Formula	Symmetry	Functional	Result
manganese cobalt germanide (Mn6Co5Ge)	Cmmm, no. 65	PBEsol	minimum eigenvalue of the electron-phonon resistivity tensor ρe-ph at 300 K 19.02 μΩ·cm; mean spin polarisation of the phonon-limited current 14 %; absolute value of the average spin polarisation of the phonon-limited current 14 %; max. current spin polarization P_max over all directions (e–ph scattering only) 18 %
Cd3SbBr2Cl	Pm, no. 6	HSE06	hole density-of-states effective mass (HSE06) 0.78 mₑ; HSE06 electron DOS mass 0.22 mₑ; valence band complexity factor Nv*K* from HSE06 3.2; mh* in the lightest direction (HSE06) 0.13 mₑ; HSE06 hole effective mass along the heaviest direction 2.61 mₑ; smallest HSE06 direct gap between the top two valence bands near the band edge 0.67 eV